First-principles data

[r2SCAN with HSE06's shift] amorphous 88.9HfO2·11.1Al2O3 (remark: a learned potential made the glass): theoretical Tauc gap = 5.49 eV, refractive index at 633 nm = 2.037
[r2SCAN with HSE06's shift] a-Si0.8Y0.2O0.853N0.698 (remark: a learned potential made the glass): theoretical Tauc gap = 4.72 eV, refractive index at 633 nm = 1.859
[r2SCAN with HSE06's shift] amorphous 81.7SiO2·13.6CaO·4.7P2O5 (remark: a learned potential made the glass): theoretical Tauc gap = 7.25 eV, refractive index at 633 nm = 1.512
[r2SCAN with HSE06's shift] amorphous Si58Ca16Ti15Al11 oxide (remark: a learned potential made the glass): theoretical Tauc gap = 4.70 eV, refractive index at 633 nm = 1.651
[r2SCAN with HSE06's shift] a-Si0.88Al0.12O1.031N0.606 (remark: a learned potential made the glass): theoretical Tauc gap = 5.05 eV, refractive index at 633 nm = 1.717
[r2SCAN with HSE06's shift] a-Al0.43Si0.38Zr0.1B0.09O1.353N0.258 (remark: a learned potential made the glass): theoretical Tauc gap = 4.95 eV, refractive index at 633 nm = 1.728
[r2SCAN with HSE06's shift] a-Ge12Sb15Te42Se31 (remark: a learned potential made the glass; this method failed a lab check: Tauc gap, between like materials): theoretical Tauc gap = 0.952 eV
[r2SCAN with HSE06's shift] amorphous 44.7Al2O3·48.5TiO2·6.8La2O3 (remark: a learned potential made the glass): theoretical Tauc gap = 4.33 eV, refractive index at 633 nm = 1.954
[r2SCAN with HSE06's shift] a-Ge17As50Se33 (remark: a learned potential made the glass; this method failed a lab check: Tauc gap, between like materials): theoretical Tauc gap = 1.07 eV
[r2SCAN with HSE06's shift] amorphous Al53Ta36Ti11 oxide (remark: a learned potential made the glass): theoretical Tauc gap = 4.51 eV, refractive index at 633 nm = 1.934
[r2SCAN with HSE06's shift] amorphous 42.7La2O3·38.7ZrO2·18.5Y2O3 (remark: a learned potential made the glass): theoretical Tauc gap = 5.16 eV, refractive index at 633 nm = 2.097
[r2SCAN with HSE06's shift] amorphous La55Al31Hf14 oxynitride with 32% N (remark: a learned potential made the glass): theoretical Tauc gap = 3.54 eV, refractive index at 633 nm = 2.180
[r2SCAN with HSE06's shift] a-Ge15Te50Se35 (remark: a learned potential made the glass; this method failed a lab check: Tauc gap, between like materials): theoretical Tauc gap = 1.00 eV
[r2SCAN with HSE06's shift] amorphous 58.7In2O3·28.6WO3·12.7ZnO (remark: a learned potential made the glass): theoretical Tauc gap = 3.07 eV, refractive index at 633 nm = 2.094
[r2SCAN with HSE06's shift] amorphous Si66Mg19Zr15 oxynitride with 12% N (remark: a learned potential made the glass): theoretical Tauc gap = 4.67 eV, refractive index at 633 nm = 1.703
[r2SCAN with HSE06's shift] amorphous 43.9Al2O3·56.1HfO2 (remark: a learned potential made the glass): theoretical Tauc gap = 5.79 eV, refractive index at 633 nm = 1.871
[r2SCAN with HSE06's shift] a-Sb27Te73 (remark: a learned potential made the glass; this method failed a lab check: Tauc gap, between like materials): theoretical Tauc gap = 0.608 eV
[r2SCAN with HSE06's shift] a-Si0.63Al0.25Ca0.12O0.952N0.535 (remark: a learned potential made the glass): theoretical Tauc gap = 5.30 eV, refractive index at 633 nm = 1.747
[r2SCAN with HSE06's shift] a-Si0.57Al0.24Zr0.19O0.77N0.74 (remark: a learned potential made the glass): theoretical Tauc gap = 3.74 eV, refractive index at 633 nm = 1.969
[r2SCAN with HSE06's shift] a-As30Te49Se21 (remark: a learned potential made the glass; this method failed a lab check: Tauc gap, between like materials): theoretical Tauc gap = 0.854 eV
[r2SCAN with HSE06's shift] a-Al0.51Lu0.41Zr0.08O0.616N0.616 (remark: a learned potential made the glass): theoretical Tauc gap = 3.66 eV, refractive index at 633 nm = 2.125
[r2SCAN with HSE06's shift] amorphous 71SiO2·29GeO2 (remark: a learned potential made the glass): theoretical Tauc gap = 6.08 eV, refractive index at 633 nm = 1.496
[r2SCAN with HSE06's shift] amorphous 73.1GeO2·14.3Ga2O3·12.6ZnO (remark: a learned potential made the glass): theoretical Tauc gap = 3.79 eV, refractive index at 633 nm = 1.785
[r2SCAN with HSE06's shift] a-Ge12Si7Sb22Se59 (remark: a learned potential made the glass; this method failed a lab check: Tauc gap, between like materials): theoretical Tauc gap = 1.55 eV
[r2SCAN with HSE06's shift] amorphous 76SnO2·24HfO2 (remark: a learned potential made the glass): theoretical Tauc gap = 2.87 eV, refractive index at 633 nm = 2.061
[r2SCAN with HSE06's shift] amorphous 38.3Al2O3·34MgO·24.1SiO2·3.5B2O3 (remark: a learned potential made the glass): theoretical Tauc gap = 5.68 eV, refractive index at 633 nm = 1.632
[r2SCAN with HSE06's shift] amorphous 51.6Al2O3·38.7TiO2·9.7La2O3 (remark: a learned potential made the glass): theoretical Tauc gap = 4.47 eV, refractive index at 633 nm = 1.900
[r2SCAN with HSE06's shift] amorphous Al41Si35Ba24 oxide (remark: a learned potential made the glass): theoretical Tauc gap = 6.10 eV, refractive index at 633 nm = 1.617
[r2SCAN with HSE06's shift] amorphous 81.8Ta2O5·18.2SiO2 (remark: a learned potential made the glass): theoretical Tauc gap = 4.75 eV, refractive index at 633 nm = 2.051
[r2SCAN with HSE06's shift] amorphous La72Hf28 oxide (remark: a learned potential made the glass): theoretical Tauc gap = 5.16 eV, refractive index at 633 nm = 2.073
[r2SCAN with HSE06's shift] amorphous 80.2ZrO2·15La2O3·4.8Ta2O5 (remark: a learned potential made the glass): theoretical Tauc gap = 5.04 eV, refractive index at 633 nm = 2.149
[r2SCAN with HSE06's shift] amorphous 58.7Al2O3·24.8P2O5·16.5SiO2 (remark: a learned potential made the glass): theoretical Tauc gap = 6.53 eV, refractive index at 633 nm = 1.563